At the DFT-PBEsol level, cubic PuB<sub>12</sub> (Fm-3m) shows a net moment of 0.3 μB/atom.
At the DFT-r2SCAN level, a neutral La interstitial (La<sub>i</sub>) in orthorhombic LaPt<sub>3</sub>Al<sub>2</sub> (Cmcm) (24-site supercell) shows a largest shift of a host atom of 0.903 Å.
At the HSE12s level, the (010) face of monoclinic Al<sub>2</sub>O<sub>3</sub> (P2<sub>1</sub>/c) (slab thickness = 6.0 Å) (remark: doubtful: it includes the strain energy of another functional's geometry) shows a surface energy of 1.1 J/m2. Experiment gives Al2O3 (phase not stated) a mean surface energy of 0.905 J/m² (face).
According to ωB97X, monoclinic KCr<sub>3</sub>S<sub>5</sub> (C2/m) (remark: not the ground state) has a theoretical widest gap near the Fermi level of 6.406 eV, a theoretical gap between filled and empty levels of 6.406 eV and a largest spin moment on one atom of 3.011 μB.